1. monoclinic caustic soda: PW91 electron band mass 0.48 m_0